formula	space group	case	theory	remark	result
zinc-blende InP	F-43m	As on the P site (AsP), uncharged	r2SCAN	-	distance from As to In (the 4 nearest In) 2.63 Å; stretching force constant between As and In (the 4 nearest In) 5.8 eV/Å²
an O vacancy in a stack of amorphous HfO2 between TaN(001) electrodes	-	9.1 Å from the electrode's outer plane at interface 1, in the amorphous HfO2, at a site bonded to 4 Hf, 8.0×10¹³ per cm²	HSE06	one site in one model; not checked against measurements	formation energy at the electrode's Fermi level (against O2 molecules) 6.10 eV; scavenging energy to move this site's O into the electrode (negative if favourable) (between the electrode's inner atoms) 5.57 eV; scavenging energy to move this site's O into the electrode (negative if favourable) (in a vacancy of N that the electrode already has) 4.57 eV; energy to move this site's O to the nearer interface (negative if favourable) 1.06 eV
O-vacancy defect near the interface of an amorphous HfO$_2$ film on amorphous InGa$_3$Zn$_2$O$_8$	-	1.0 Å into the amorphous HfO2 from interface 1, total charge +1, reaction: H in the O vacancy → the vacancy + H on a nearby anion	HSE06 + transition-state theory with a kT/h prefactor	one path at one site in one model; not checked against measurements	log10 of the zero-point-corrected forward rate per second (at 125 °C) -17.7; log10 of the zero-point-corrected forward rate per second (at 400 °C) -5.0
α-quartz O$_2$Si	P3$_2$21	Cr on the Si site (CrSi), charge +1, spin 1/2, about C2 symmetry, nucleus: Cr with 4 O at 1.67 to 1.68 Å, part of the defect and with the most spin	PBEsol on HSE06 geometries	not checked against measurements	quadrupole coupling eQVzz/h of ⁵³Cr 28.9 MHz
CH$_3$Cl surface species on ScSi(010) with Sc and Si in the topmost layer (axis lengths c < a < b)	-	-	RPBE//rev-vdW-DF2	the same calculation in rev-vdW-DF2 missed its lab check on binding energies; the program warned about an electronic state	harmonic free energy of adsorption at 10 Pa (200 °C) 0.92 eV; harmonic free energy of adsorption at 10 Pa (300 °C) 1.12 eV; harmonic free energy of adsorption at 10 Pa (400 °C) 1.33 eV
amorphous Si3N4 with 4.3 NH2 and 4.3 NH per nm²	-	reaction C2F3O2* + H2 → CF3COOH + H* at a full inhibitor layer of CF3COOH (bound by CF3COOH + NH2* → C2O2F3* + NH3; 3.4 per nm²), 1.16 nm² cell, gas at 10 Pa	transition-state theory on optB88-vdW//r²SCAN+rVV10	r2SCAN+rVV10 missed its lab check on layers' densities and losses; its edge-sharing tetrahedra may be unusually reactive; one patch of a glass that a learned potential made; the loss may only thin the layer; the slab has a lower form	log10 of the net rate per site in s⁻¹, ignoring competing reactions (150 °C) -20.3; log10 of the net rate per site in s⁻¹, ignoring competing reactions (250 °C) -16.0; log10 of the net rate per site in s⁻¹, ignoring competing reactions (350 °C) -13.0; log10 of the net rate per site in s⁻¹, ignoring competing reactions (450 °C) -10.9
clean Ru(0001)	-	reaction HfCp(NMe2)3 → C11H22HfN3* + H* (by C-H scission; HfCp(NMe2)3 = (cyclopentadienyl)tris(dimethylamido)hafnium) at a full inhibitor layer of 3-hexyne (bound by hexyne → C6H9* + ½ H2; 3.2 per nm²), surface cell area 1.57 nm²	r²SCAN+rVV10	not checked against measurements	transition-state energy (relative to the separated reactants) 1.01 eV; activation barrier (from the adsorbed state) 1.87 eV; shift of the transition-state energy by the inhibitor (inhibited less uninhibited surface, each at its best site) 4.07 eV
N$_2$OSi$_2$	Cmc2$_1$	interstitial Zn diffusion, path: the lowest for long-range travel along one line, charge 0	PBEsol	not checked against measurements	lowest principal value of the saddle's elastic dipole less the ground state's orientation average (positive if it expands the crystal) -3.1 eV; middle principal value of the saddle's elastic dipole less the ground state's orientation average (positive if it expands the crystal) 1.2 eV; highest principal value of the saddle's elastic dipole less the ground state's orientation average (positive if it expands the crystal) 4.2 eV